Calculated properties

low-density amorphous structure of InGaZnO4 at 4.75 grams per cubic centimetre, O atom (bonded to 1 In, 2 Ga and 1 Zn; to 2 Ga and 1 Zn without the defect; 3.69 Å from the defect) at an O vacancy holding one H (charge -1; as H on metal; the missing O was bonded to 1 Ga and 3 Zn; nearest metals Ga at 1.7 Å, Zn at 1.8 Å, Zn at 2.1 Å, Ga at 3.7 Å and In at 3.7 Å) | r²SCAN (remark: not checked against measurements; a learned potential made the glass; it may ionize in a larger cell; metals trap two of the electrons, and in HSE06 such forms are almost never as stable as charge +1; without the cell's charged background, about 0.2 eV higher per unit of positive charge; with the core hole its sign may differ) | initial-state O 1s core-level binding energy shift relative to the O average in the defect-free film: -0.29 eV | O 1s BE shift (initial state only, same atom, defective minus pristine): 0.30 eV